{"compound": "gaseous W(CO)4(thf)⁻", "system": "doublet, anion of: tetracarbonyl(tetrahydrofuran)tungsten", "method": "ωB97X-D3(BJ)", "shortest W-C distance (center to ligand) [Å]": 1.930, "longest W-C distance (center to ligand) [Å]": 2.028, "W-O distance (center to ligand) [Å]": 2.338, "smallest C-W-C angle [degrees]": 87, "largest C-W-C angle [degrees]": 164, "smallest C-W-O angle [degrees]": 90}
{"compound": "gaseous W(CO)5(thf)⁻", "system": "doublet, in loosely held pieces, anion of: pentacarbonyl(tetrahydrofuran)tungsten", "method": "ωB97X-D3(BJ)", "shortest W-C distance [Å]": 1.952}